First-principles data

crystal & space group & system & theory & remark & result \\
\hline
TaNbSbO$_{7}$F & Amm2 & - & PBEsol & - & hole mass (harmonic mean over directions) 2.183 m_e \\
NbSe$_{2}$IBr & P$\bar{1}$ & - & r²SCAN+rVV10 & doubtful & hole mass (harmonic mean over directions) 1.461 m_e \\
K$_{2}$PdTe$_{2}$ & Immm & - & HSE06 & doubtful & hole mass (harmonic mean over directions) 0.473 m_e \\
YHOSe & P2$_{1}$/m & - & r²SCAN & doubtful & hole mass (harmonic mean over directions) 0.853 m_e \\
Cu$_{4}$Cd$_{2}$HfSnS$_{8}$ & Amm2 & - & vdW-DF & - & hole mass (harmonic mean over directions) 0.509 m_e \\
Sn$_{4}$S$_{7}$O & R3m & - & r²SCAN & doubtful & hole mass (harmonic mean over directions) 1.058 m_e \\
Ga$_{6}$Te$_{2}$Se$_{3}$S & Cm & - & r²SCAN+D3(BJ) & - & hole mass (harmonic mean over directions) 0.568 m_e \\
MgSn$_{3}$O$_{4}$ & C2/m & 2D slab, 2L & rVV10 & - & hole mass (harmonic mean over directions) 1.571 m_e \\
Mg$_{4}$SiGeO$_{8}$ & F$\bar{4}$3m & - & mTASK & - & hole mass (harmonic mean over directions) 2.174 m_e \\
InGaSSe$_{2}$ & R3m & - & rev-vdW-DF2 & - & hole mass (harmonic mean over directions) 0.516 m_e \\
Ba$_{2}$Ga$_{2}$O$_{5}$ & C2/m & - & TASK & doubtful & hole mass (harmonic mean over directions) 3.267 m_e \\
Tl$_{2}$Pb$_{2}$Se$_{3}$ & C2/m & - & r²SCAN+SOC & - & hole mass (harmonic mean over directions) 0.169 m_e \\
Sr$_{2}$UNiO$_{6}$ & Fm$\bar{3}$m & - & HSE06 & doubtful & hole mass (harmonic mean over directions) 1.179 m_e; shear modulus (Hill average) 55.27 GPa; Young's modulus (Hill average) 145.6 GPa; elastic constant C11 211.9 GPa; elastic constant C12 92.66 GPa; elastic constant C44 52.54 GPa \\
CdAl$_{4}$P$_{4}$S & Cm & - & r²SCAN+D4 & - & hole mass (harmonic mean over directions) 0.433 m_e; median energy of the optical transitions 5.415 eV \\
SnPbSi4Ge6 & C2 & - & GLLB-SC & - & hole mass (harmonic mean over directions) 0.095 m_e \\
CsK$_{3}$H$_{4}$S$_{2}$Se$_{2}$ & P1 & - & MS-B86bl & - & hole mass (harmonic mean over directions) 1.431 m_e; energy of mixing from Cs2H2SSe and K2H2SSe in the P-1 structure 11.35 meV/atom \\